r²SCAN run on ZrTiC2 (space group R-3m), (11-20) surface, 4.8 Å film (remark: doubtful) finished: DOS near EF (about ±0.2 eV) = 0.476 states/eV per atom
PBEsol run on tetragonal ScZrN2 (space group P4/mmm, #123), (110) surface plane, 9.0-Å-thick slab finished: DOS near EF (about ±0.2 eV) = 0.191 states/eV per atom
PBEsol run on HfSi, (001) surface slab, approximately 8 Å thick, with Ta on the outermost Hf sites finished: DOS near EF (about ±0.2 eV) = 0.662 states/eV per atom
PBEsol run on TaCo2Ni, (100) surface slab, approximately 9 Å thick, with Ru on the outermost Co sites finished: DOS near EF (about ±0.2 eV) = 1.088 states/eV per atom, spin polarization P close to the Fermi level = -18.69 %, maximum spin magnetic moment on a single atom = 0.928 Bohr magnetons
SCAN+rVV10 run on monoclinic Sr5Ga2 (space group C2/c, #15), (001) surface plane, 12.1-Å-thick slab finished: DOS near EF (about ±0.2 eV) = 1.124 states/eV per atom
HSEsol run on GdPtSi, (110) film, about 7 Å thick, with Ni for the outermost Pt finished: DOS near EF (about ±0.2 eV) = 0.401 states/eV per atom, spin polarization P close to the Fermi level = 16.17 %, maximum spin magnetic moment on a single atom = 7.161 Bohr magnetons
HSE06 run on rhombohedral Sc4AgZn2Al (space group R-3m, #166) finished: DOS near EF (about ±0.2 eV) = 0.493 states/eV per atom
PBEsol run on trigonal LaGa2Si2 (space group P-3m1, #164) finished: DOS near EF (about ±0.2 eV) = 0.412 states/eV per atom
r²SCAN run on monoclinic FeIr2 (space group C2/m, #12), (100) surface plane, 18.6-Å-thick slab (remark: not the ground state) finished: DOS near EF (about ±0.2 eV) = 0.922 states/eV per atom, spin polarization P close to the Fermi level = 4.54 %, maximum spin magnetic moment on a single atom = 3.198 Bohr magnetons
r2SCAN+rVV10 run on hexagonal ScAuSi (space group P-6m2, #187) finished: DOS near EF (about ±0.2 eV) = 0.300 states/eV per atom
r²SCAN run on trigonal Rh2Au3Zn4 (space group P-3m1, #164), (10-10) surface plane, 14.8-Å-thick slab finished: DOS near EF (about ±0.2 eV) = 0.328 states/eV per atom
HSE06 run on SrCuGe (space group P-6m2) finished: DOS near EF (about ±0.2 eV) = 0.481 states/eV per atom, average band velocity magnitude at EF = 6.029 10⁵ m/s
optB88-vdW run on L21 TiPd2In, (110) surface plane, 9.0-Å-thick slab finished: DOS near EF (about ±0.2 eV) = 0.979 states/eV per atom
GAM run on orthorhombic YPd3Au4 (space group Immm, #71), (100) surface plane, 9.9-Å-thick slab finished: DOS near EF (about ±0.2 eV) = 0.367 states/eV per atom
HSE12s run on Mn3Ga (space group P63/mmc), (10-10) surface, 13.2 Å film (remark: not the ground state) finished: DOS near EF (about ±0.2 eV) = 0.428 states/eV per atom, spin polarization P close to the Fermi level = -38.89 %, maximum spin magnetic moment on a single atom = 4.122 Bohr magnetons
LDA run on Hf2ZnN (space group R-3m), (11-20) surface, 6.4 Å film finished: DOS near EF (about ±0.2 eV) = 0.681 states/eV per atom
SOGGA run on hexagonal RuCu (space group P-6m2, #187), (11-20) surface plane, 6.5-Å-thick slab finished: DOS near EF (about ±0.2 eV) = 0.982 states/eV per atom
PBEsol run on orthorhombic ordered LaP0.2As0.8 (space group Immm, #71), (010) surface plane, 6.1-Å-thick slab finished: DOS near EF (about ±0.2 eV) = 0.073 states/eV per atom
r²SCAN run on rhombohedral Sr2PdZn (space group R3m, #160), (11-20) surface plane, 4.4-Å-thick slab finished: DOS near EF (about ±0.2 eV) = 0.385 states/eV per atom
HSE06 run on tetragonal LaScAl2 (space group P4/mmm, #123), (110) surface plane, 7.5-Å-thick slab finished: DOS near EF (about ±0.2 eV) = 0.793 states/eV per atom
PBEsol run on hexagonal AuZn5 (space group P-62m, #189), (10-10) surface plane, 12.4-Å-thick slab finished: DOS near EF (about ±0.2 eV) = 0.244 states/eV per atom
WC run on tetragonal HfZrMoZn (space group P4mm, #99) finished: DOS near EF (about ±0.2 eV) = 0.886 states/eV per atom, average band velocity magnitude at EF = 3.698 10⁵ m/s
PBEsol run on tetragonal ordered Ba0.5Sr1.5Zn (space group P4mm, #99), (110) surface plane, 8.3-Å-thick slab (remark: doubtful) finished: DOS near EF (about ±0.2 eV) = 1.024 states/eV per atom
LDA run on C49-TiSi2, (110) surface plane, 17.0-Å-thick slab finished: DOS near EF (about ±0.2 eV) = 0.359 states/eV per atom